DFT results

the In4P2AsSb(0 1 0) surface (space group Cm) (8.7 Å film) was studied in DFT (r2SCAN) (remark: doubtful: it includes the strain energy of another functional's geometry), where its surface formation energy equals 0.55 J m-2. Within DFT (PBEsol), the (001) surface of MnFe2 (space group Fmmm) (17.8 Å film) is found to have a total magnetic moment per atom of 1.69 Bohr magnetons per atom. Within DFT (PBEsol), Fe2PtNi3 (space group P4/mmm) is found to have a C13 of 181.1 GPa, a C33 of 294.2 GPa, a C44 of 125.8 GPa, a largest local magnetic moment (spin contribution) of 2.639 Bohr magnetons, a Poisson's ratio ν_H in the Hill approximation of 0.314 and a v_L (polycrystal) of 5.530 km/s. A neutral cobalt vacancy defect in B2 CoAl (space group Pm-3m) (32-atom cell) was studied in DFT (r2SCAN), where its mean outward NN displacement Δr around the defect equals -0.064 Å and its greatest distance moved by any host atom equals 0.064 Å. Within PBE+D3(BJ), TaWS3Se (space group P3m1) is found to have an a of 3.260 Å and a c of 12.18 Å. Sodium substituting for lanthanum in LaCu2 (space group P6/mmm) (1 in 12) was studied in DFT (PBEsol), where its a equals 4.256 Å, its c equals 3.746 Å, its average bond length at the dopant site (12 nearest neighbors) equals 3.082 Å and its atomic volume change ΔΩ/Ω_0 equals -0.462 %. Within DFT (PBE), Cs2O (space group R-3m) (remark: doubtful) is found to have a c of 22.76 Å. In experiments on it, c = 18.819 Å (anti-CdCl2 type). A sheet of SnPbSe2 was studied in DFT (PBE), where its a equals 4.342 Å, its b-axis length equals 4.413 Å, its mean distance to the closest neighbouring atom equals 2.772 Å, its thickness excluding van der Waals radii equals 2.797 Å and its average distance from Pb to its 3 nearest neighbors equals 2.954 Å. Nb4TaN5 (space group Amm2) was studied in DFT (PBE), where its a equals 2.881 Å, its b-axis length equals 14.77 Å, its c equals 5.117 Å, its crystal density equals 9.498 g/cm^3, its mean distance to the closest neighbouring atom equals 2.226 Å and its average distance from N to its 6 nearest neighbors equals 2.232 Å. the ScInAl2N4(11-20) surface (space group P3m1) (6.6 Å film) was studied in B3LYP, where its VBM depth below vacuum equals 5.60 eV. Within SCAN, YAl3P3N (space group Cm) is found to have a calculated E_g of 1.52 eV. Within LAK, a neutral tantalum vacancy defect (site 3 of 4) in Ta5NbN6 (space group P-6) (36-atom cell) is found to have a density of states N(E) averaged over approximately E_F ± 0.4 eV of 0.178 states/eV per atom. The (0001) surface of alpha-quartz GeO2 (space group P3221) (7.5 Å film) was studied in PBE+D3(BJ), where its calculated lowest direct band-gap energy E_dir equals 3.022 eV. As measured, bulk GeO2 (hexagonal, quartz type, P3121) has a band gap of 6.6 eV. Within SevenNet-0 (machine-learned potential), the NiFe(1 0 0) surface (space group C2/m) (12.4 Å film) is found to have a surface formation energy of 1.76 J m-2. YScInN3 (space group P3m1) was studied in DFT (PBE) (remark: without LO-TO splitting), where its highest optical phonon frequency at Γ equals 573 cm⁻¹. The (001) surface of rock-salt YN (space group Fm-3m) (4.9 Å film) was studied in WC, where its VBM depth below vacuum equals 2.69 eV. Within PBE+D3, the (1 1 0) face of periclase (MgO) (10.5 Å film) is found to have an E_vac − E_CBM of 2.59 eV. In experiments on MgO (Fm-3m), the electron affinity is 1 eV. Within DFT (PBEsol), a neutral C interstitial in Li (space group Im-3m) (54-atom cell) is found to have a density of states N(E) averaged over approximately E_F ± 0.4 eV of 0.468 states/eV per atom. Within DFT (PBE), the (001) surface of θ-Al2O3 (space group C2/m) (11.0 Å film) is found to have a surface formation energy of 1.41 J m-2. Measurements on Al2O3 (phase not stated) find a mean surface energy of 0.905 J/m² (face). Within MACE-MPA-0 (machine-learned potential), Y2Si3N4O3 (space group P-421m) is found to have a cell volume per atom of 12.0 Å³ per atom. Within SCAN, the (100) surface of NbNO (space group I41md) (3.9 Å film) is found to have an E_vac − E_CBM of 4.89 eV. A neutral silicon vacancy defect in Ge3Si3N8 (space group R3) (28-atom cell, from the pure elements) was studied in DFT (PBE) (remark: doubtful: it includes the strain energy of another functional's geometry), where its defect formation energy equals 9.42 eV. Rubidium substituting for potassium in KCuH3 (space group I4/mcm) (1 in 8) was studied in DFT-LDA (remark: doubtful: it includes the strain energy of another functional's geometry), where its substitutional energy equals 0.19 eV. the Hf3TiNb2N6(1 0 0) surface (space group C2/m) (20.0 Å film) was studied in DFT (PBE), where its surface formation energy equals 1.28 J m-2.